First-principles data

Compound & Symmetry & Case & Theory & Remark & Result \\
\hline
amorphous-phase InGaZnO₄ & - & Zn atom (bonded to 5 O; 2.47 Å from the defect) at an O vacancy (charge +2; the missing O was bonded to 1 In, 1 Ga and 2 Zn; nearest metals Zn at 1.9 Å, Ga at 2.4 Å, Zn at 2.5 Å, In at 2.6 Å and Ga at 3.4 Å) & DFT (r2SCAN) & such values missed their lab check; a learned potential made the glass; includes a lasting rearrangement of the glass & zinc-67 quadrupolar coupling C_Q 11.0 MHz; electric-field-gradient (EFG) asymmetry η 0.73 \\
clean (100) surface of copper & - & H2 adsorbed, 1.01 nm² supercell, gas pressure 10 Pa & transition-state theory on rev-vdW-DF2//r2SCAN+rVV10 & this method missed its lab check on desorption & log10 of the equilibrium fractional coverage of the molecular (non-dissociated) precursor state at 250 °C, ignoring its reactions -10.1 \\
intermetallic Ni₂Ga₃ & P3̄m1 & (112̄0)-oriented single crystal, current direction [0001], completely diffuse boundary scattering at the surfaces & r2SCAN + a Boltzmann size-effect model & not checked against measurements; its bulk resistivity comes from a calculation that missed its lab check & electrical resistivity at T = 295 K for a square cross-section interconnect line with 5 nm width 30.7 micro-ohm cm; electrical resistivity at T = 295 K for a square cross-section interconnect line with 10 nm width 21.2 micro-ohm cm; electrical resistivity at T = 295 K for a square cross-section interconnect line with 20 nm width 15.6 micro-ohm cm \\
fluorinated m-HfO₂(1̄11) with 18.3 F/nm² & - & reaction HfCl* + F* + HCl(g) → HfCl2* + HF(g) at a top Hf atom (originally bonded to already come out onto the surface, 6.3 Å from its site, and has 6 F), rebuilt surface geometry, in-plane cell area 1.31 nm² & RPBE//r2SCAN+rVV10 & not checked against measurements; the surface has many rebuilt forms, and lower ones may exist; the surface is metastable, as it has a lower form & ligand uptake energy (negative = exothermic) 0.32 eV \\